{"formula": "rhombohedral S₂W", "experiment": "optical gap = 2.07 eV (3R)", "xc": "PBE0+D3(BJ)-ATM", "theoretical widest gap near the Fermi level [eV]": 2.244, "theoretical gap between filled and empty levels [eV]": 2.244}
{"formula": "ordered Mg₀.₅Hg₀.₅Se", "sg": "R3m, rhombohedral", "case": "Br replacing Se (BrSe) (next to 1 Hg and 3 Mg), 1/14 substitution", "xc": "SCAN", "theoretical widest gap near the Fermi level [eV]": 0.331, "theoretical gap between filled and empty levels [eV]": 0.000}
{"formula": "alpha-AlCaF₅", "sg": "C2/c, monoclinic", "case": "In replacing Al (InAl), 1/4 substitution", "xc": "PBEsol", "theoretical widest gap near the Fermi level [eV]": 5.736, "theoretical gap between filled and empty levels [eV]": 5.736}
{"formula": "LaO₃Y", "sg": "P3m1, trigonal", "case": "neutral Y on the La site (YLa), +2% biaxial strain in the (0001) plane, 30-atom supercell", "xc": "HSE06@PBE", "theoretical widest gap near the Fermi level [eV]": 5.668, "theoretical gap between filled and empty levels [eV]": 5.668}